When half-Heusler VRuSb (F-43m) is calculated with DFT (r2SCAN), the max. thickness-shear k² is 24.0 %, the largest thin-film transverse piezoelectric coefficient e31,f is 3.58 C/m² and the largest ratio of the squared effective piezoelectric coefficient e31,f to the absolute permittivity is 26.6 GPa.